DFT results

1. TiOsP in P-62m: r2SCAN formation enthalpy -0.91 eV atom⁻¹
2. RbFe2F6 in P42/mmc, transition: Néel: r2SCAN+U fit to orders, mean field MFA antiferromagnetic transition temperature T_N by energy-mapping analysis 311 K
3. YZnPO in R-3m: HSE06 theoretical band gap E_g 1.57 eV
4. Li2HfO3 in C2/m: HSE06 theoretical band gap E_g 6.25 eV
5. Fe2BaP2 in I4/mmm: r2SCAN magnetization M 0.00 Bohr magnetons per atom
6. tetragonal SrHfO3 in I4/mcm: DD-r2SCANH with spin-orbit coupling theoretical band gap E_g 6.74 eV; vs observed: SrHfO3 (cubic perovskite, Pm-3m): band gap = 6.1 eV
7. Mn2AsP in R3m: r2SCAN (remark: the magnetic order is undecided) magnetization M 0.00 Bohr magnetons per atom
8. Be3Co13Mn2Si2 in I4/mmm: PBE formation enthalpy -0.21 eV atom⁻¹
9. MnScAsO in P4/nmm: r2SCAN+rVV10 cell volume per atom 19.1 A^3/atom
10. SrRbAs in P4/nmm: HSE06 theoretical direct band gap 1.62 eV
11. ZnCaOSe in P6_3mc: HSE06 theoretical band gap E_g 3.24 eV
12. Co7Si3 in R-3m: r2SCAN cell volume per atom 10.6 A^3/atom
13. CrLaTeO6 in P312: r2SCAN cell volume per atom 13.4 A^3/atom
14. Mg2NiCo2Se5 in I-4m2: r2SCAN calculated density 4.50 g/cm3, cohesive energy E_c 3.73 eV atom⁻¹, Fermi-level density of states 0.109 per eV per atom
15. Mn4NCl5 in C2/c: r2SCAN+U theoretical band gap E_g 2.88 eV
16. Th2CBr in P6_3/mmc: r2SCAN magnetization M 0.00 Bohr magnetons per atom